DFT results

PBEsol0 run on YInGa₂O₆ (No. 146) finished: calculated bandgap energy = 4.84 eV